MoSi<sub>2</sub> (No. 139), Fe impurity, rich limits from the elemental reference phases or the onset of spontaneous vacancy formation, neglecting secondary compound phases
functional: PBEsol on r²SCAN geometries
remark: not checked against measurements; may not be converged with the cell's size; this route is in doubt
Q<sub>int</sub> (equilibrium, Mo-rich, from the most stable site): 4.59 eV
Q<sub>int</sub> (equilibrium, Si-rich, from the most stable site): 6.39 eV

ZrSi2 (Cmcm), dissolved Mg, rich limits set by the pure elements or spontaneous vacancies, ignoring other compounds
functional: r2SCAN meta-GGA
remark: not checked against measurements
Q<sub>int</sub> (equilibrium, Zr-rich, from the most stable site): 4.70 eV
Q<sub>int</sub> (equilibrium, Si-rich, from the most stable site): 3.91 eV